Computed values

[r2SCAN] rearranged form of amorphous HfO2 with F, recoil ejection of HfF from the surface, kick along the outward normal to the group HfF as a whole with ligands that it shared with its neighbours, which has 4 Hf-O, 2 Hf-F and 1 F-Hf bonds to the surface and whose Hf lies 3.49 Å below the highest atom, 1.19 nm² cell at 0 K (remark: a learned potential made the glass): average net atomic charge (Bader) per F atom bonded to it before the recoil is applied = -0.73 e, average net atomic charge (Bader) per Hf atom bonded to it before the recoil is applied = 2.71 e, average net atomic charge (Bader) per O atom bonded to it before the recoil is applied = -1.30 e